Simulation summary

1. MoP (P$\bar{6}$m2), vacancy-assisted silver migration, substitutional on the P site, paired with a P vacancy, chemical potentials limited by the elemental phases or spontaneous vacancy formation, competing compounds neglected: PBEsol on r2SCAN geometries (remark: the same calculation in r2SCAN missed its lab check; diffusion in real samples may be far faster) activation energy of diffusion with equilibrium vacancies (Mo-rich) 3.42 eV, activation energy of diffusion with equilibrium vacancies (P-rich) 4.95 eV
2. ZrN (Fm-3m), Sb migration by the vacancy mechanism, on Zr's site, paired with a vacancy of Zr, rich limits set by the pure elements or spontaneous vacancies, ignoring other compounds: optB86b-vdW on r2SCAN geometries (remark: the same calculation in r2SCAN missed its lab check; diffusion in real samples may be far faster) activation energy of diffusion with equilibrium vacancies (Zr-rich) 6.65 eV, activation energy of diffusion with equilibrium vacancies (N-rich) 3.83 eV
3. NbSi$_{2}$ (P6$_{2}$22), vacancy-assisted iron migration, substitutional on the Nb site, paired with a Nb vacancy, chemical potentials limited by the elemental phases or spontaneous vacancy formation, competing compounds neglected: r²SCAN (remark: this method missed its lab check; an upper bound; diffusion in real samples may be far faster) activation energy of diffusion with equilibrium vacancies (Nb-rich) 8.51 eV, activation energy of diffusion with equilibrium vacancies (Si-rich) 6.90 eV
4. CoSi$_{2}$ (Fm$\bar{3}$m), vacancy-assisted indium migration, substitutional on the Si site, paired with a Si vacancy, chemical potentials limited by the elemental phases or spontaneous vacancy formation, competing compounds neglected: r²SCAN (remark: this method missed its lab check; may not be converged with the cell's size; diffusion in real samples may be far faster) activation energy of diffusion with equilibrium vacancies (Co-rich) 2.83 eV, activation energy of diffusion with equilibrium vacancies (Si-rich) 3.44 eV
5. TiAl$_{3}$ (I4/mmm), vacancy-assisted yttrium migration, substitutional on the Al site, paired with an Al vacancy, chemical potentials limited by the elemental phases or spontaneous vacancy formation, competing compounds neglected: optB86b-vdW on r2SCAN geometries (remark: the same calculation in r2SCAN missed its lab check; diffusion in real samples may be far faster) activation energy of diffusion with equilibrium vacancies (Ti-rich) 2.82 eV, activation energy of diffusion with equilibrium vacancies (Al-rich) 3.36 eV
6. NbAl$_{3}$ (I4/mmm), vacancy-assisted cobalt migration, substitutional on the Al site, paired with an Al vacancy, chemical potentials limited by the elemental phases or spontaneous vacancy formation, competing compounds neglected: RPBE on r2SCAN geometries (remark: the same calculation in r2SCAN missed its lab check; diffusion in real samples may be far faster) activation energy of diffusion with equilibrium vacancies (Nb-rich) 2.80 eV, activation energy of diffusion with equilibrium vacancies (Al-rich) 3.36 eV
7. Hf (P6$_{3}$/mmc), vacancy-assisted nickel migration, occupying the Hf lattice site, associated with a missing Hf atom: r²SCAN (remark: this method missed its lab check on differences between solutes) activation energy of diffusion with equilibrium vacancies 3.14 eV, activation energy of diffusion at a fixed vacancy concentration 0.62 eV
8. Ni$_{2}$Si (Pnma), vacancy-assisted molybdenum migration, Ni-substitutional, in a pair with V_Ni, axes chosen so that c > a > b, rich limits at Δμ$_{i}$ = 0 or zero vacancy formation energy, whichever is reached first, without other compounds: RPBE on r2SCAN geometries (remark: the same calculation in r2SCAN missed its lab check; diffusion in real samples may be far faster) activation energy of diffusion with equilibrium vacancies (Ni-rich) 2.65 eV, activation energy of diffusion with equilibrium vacancies (Si-rich) 1.88 eV
9. TiSi (Pnma), vacancy-assisted zinc migration, replacing silicon, paired with a silicon vacancy, axes b < c < a, rich limits from the pure elements or spontaneous vacancy formation, competing compounds not considered: PBEsol on r2SCAN geometries (remark: the same calculation in r2SCAN missed its lab check; diffusion in real samples may be far faster) activation energy of diffusion with equilibrium vacancies (Ti-rich) 4.25 eV, activation energy of diffusion with equilibrium vacancies (Si-rich) 5.96 eV
10. ZrC (Fm$\bar{3}$m), vacancy-assisted potassium migration, substitutional on the Zr site, paired with a Zr vacancy, chemical potentials limited by the elemental phases or spontaneous vacancy formation, competing compounds neglected: r²SCAN (remark: this method missed its lab check; a lower path may be missing; diffusion in real samples may be far faster) activation energy of diffusion with equilibrium vacancies (Zr-rich) 7.52 eV, activation energy of diffusion with equilibrium vacancies (C-rich) 6.38 eV
11. TiSi$_{2}$ (Cmcm), vacancy-assisted germanium migration, Si-site substitution plus Si vacancy, a < c < b cell convention, element-rich limits at the elemental phases or spontaneous vacancy onset, ignoring other compounds: PBEsol on r2SCAN geometries (remark: the same calculation in r2SCAN missed its lab check; diffusion in real samples may be far faster) activation energy of diffusion with equilibrium vacancies (Ti-rich) 0.78 eV, activation energy of diffusion with equilibrium vacancies (Si-rich) 1.79 eV
12. OsAl (Pm-3m), Cu migration by the vacancy mechanism, on Al's site, paired with a vacancy of Al, rich limits set by the pure elements or spontaneous vacancies, ignoring other compounds: optB86b-vdW on r2SCAN geometries (remark: the same calculation in r2SCAN missed its lab check; an upper bound; a lower path may be missing; diffusion in real samples may be far faster) activation energy of diffusion with equilibrium vacancies (Os-rich) 5.15 eV, activation energy of diffusion with equilibrium vacancies (Al-rich) 5.88 eV
13. Ti$_{3}$SiC$_{2}$ (P6$_{3}$/mmc), vacancy-assisted yttrium migration, occupying the Si lattice site, associated with a missing Si atom: PBEsol on r2SCAN geometries (remark: the same calculation in r2SCAN missed its lab check; diffusion in real samples may be far faster) activation energy of diffusion with equilibrium vacancies (against bulk Si) 3.49 eV
14. TaC (Fm$\bar{3}$m), vacancy-assisted cadmium migration, substitutional on the Ta site, paired with a Ta vacancy, chemical potentials limited by the elemental phases or spontaneous vacancy formation, competing compounds neglected: optB86b-vdW on r2SCAN geometries (remark: the same calculation in r2SCAN missed its lab check; an upper bound; diffusion in real samples may be far faster) activation energy of diffusion with equilibrium vacancies (Ta-rich) 8.33 eV, activation energy of diffusion with equilibrium vacancies (C-rich) 7.73 eV
15. MoC (P$\bar{6}$m2), vacancy-assisted palladium migration, substitutional on the Mo site, paired with a Mo vacancy, chemical potentials limited by the elemental phases or spontaneous vacancy formation, competing compounds neglected: r²SCAN (remark: this method missed its lab check; diffusion in real samples may be far faster) activation energy of diffusion with equilibrium vacancies (Mo-rich) 8.37 eV, activation energy of diffusion with equilibrium vacancies (C-rich) 7.95 eV
16. RuAl (Pm$\bar{3}$m), vacancy-assisted palladium migration, solute Pd substituted for Al plus an Al vacancy as the starting pair, whose minimum-energy configuration has Pd on the Ru site, rich conditions bounded by the pure elements or by vacancies forming spontaneously, ignoring competing phases: optB86b-vdW on r2SCAN geometries (remark: the same calculation in r2SCAN missed its lab check; a structure wasn't relaxed in its final electronic state; a lower, disordered structure isn't counted; an upper bound; the vacancy wasn't relaxed in its final electronic state; diffusion in real samples may be far faster) activation energy of diffusion with equilibrium vacancies (Ru-rich) 5.21 eV, activation energy of diffusion with equilibrium vacancies (Al-rich) 6.47 eV
17. V$_{2}$N (P$\bar{3}$1m), vacancy-assisted sodium migration, substitutional on the V site, paired with a V vacancy, chemical potentials limited by the elemental phases or spontaneous vacancy formation, competing compounds neglected: PBEsol on r2SCAN geometries (remark: the same calculation in r2SCAN missed its lab check; diffusion in real samples may be far faster) activation energy of diffusion with equilibrium vacancies (V-rich) 5.42 eV, activation energy of diffusion with equilibrium vacancies (N-rich) 3.74 eV
18. Ru$_{2}$Al$_{3}$ (I4/mmm), vacancy-assisted lanthanum migration, substitutional on the Ru site, paired with a Ru vacancy, chemical potentials limited by the elemental phases or spontaneous vacancy formation, competing compounds neglected: RPBE on r2SCAN geometries (remark: the same calculation in r2SCAN missed its lab check; diffusion in real samples may be far faster) activation energy of diffusion with equilibrium vacancies (Ru-rich) 4.47 eV, activation energy of diffusion with equilibrium vacancies (Al-rich) 2.79 eV
19. MoSi2 (I4/mmm), Zr migration by the vacancy mechanism, on Mo's site, paired with a vacancy of Mo, rich limits set by the pure elements or spontaneous vacancies, ignoring other compounds: optB86b-vdW on r2SCAN geometries (remark: the same calculation in r2SCAN missed its lab check; may not be converged with the cell's size; an upper bound; diffusion in real samples may be far faster) activation energy of diffusion with equilibrium vacancies (Mo-rich) 9.27 eV, activation energy of diffusion with equilibrium vacancies (Si-rich) 7.89 eV
20. Os (P6$_{3}$/mmc), vacancy-assisted beryllium migration, occupying the Os lattice site, associated with a missing Os atom: r²SCAN (remark: this method missed its lab check on differences between solutes) activation energy of diffusion with equilibrium vacancies 5.43 eV, activation energy of diffusion at a fixed vacancy concentration 2.16 eV
21. TiAlN$_{2}$ (I4$_{1}$/amd), vacancy-assisted bismuth migration, ordered alloy, substitutional on the N site, paired with a N vacancy: PBEsol on r2SCAN geometries (remark: the same calculation in r2SCAN missed its lab check; diffusion in real samples may be far faster) activation energy of diffusion with equilibrium vacancies (against N2) 6.22 eV
22. RhAl (Pm$\bar{3}$m), vacancy-assisted chromium migration, substitutional on the Rh site, paired with a Rh vacancy, chemical potentials limited by the elemental phases or spontaneous vacancy formation, competing compounds neglected: RPBE on r2SCAN geometries (remark: the same calculation in r2SCAN missed its lab check; an upper bound; diffusion in real samples may be far faster) activation energy of diffusion with equilibrium vacancies (Rh-rich) 4.73 eV, activation energy of diffusion with equilibrium vacancies (Al-rich) 3.15 eV
23. Pd2Si (P-62m), Pd migration by the vacancy mechanism, self-diffusion, rich limits set by the pure elements or spontaneous vacancies, ignoring other compounds: PBEsol on r2SCAN geometries (remark: the same calculation in r2SCAN missed its lab check; diffusion in real samples may be far faster) activation energy of diffusion with equilibrium vacancies (Pd-rich) 2.86 eV, activation energy of diffusion with equilibrium vacancies (Si-rich) 1.71 eV
24. Zr (P63/mmc), La migration by the vacancy mechanism, on Zr's site, paired with a vacancy of Zr: PBEsol on r2SCAN geometries (remark: the same calculation in r2SCAN missed its lab check on differences between solutes) activation energy of diffusion with equilibrium vacancies 2.51 eV, activation energy of diffusion at a fixed vacancy concentration 0.33 eV